DFT results

We ran SevenNet-0 (machine-learned potential) on ordered Si0.5Ge0.25Sn0.25 (P3m1, #156) ((0001) in-plane biaxial strain of +2%) and found that its volume is 25 Å³ per atom.
When ordered Zr0.25Ti0.75Si (Cc, #9) is calculated with PET-MAD-S 1.6 (machine-learned potential), the volume is 16 Å³ per atom.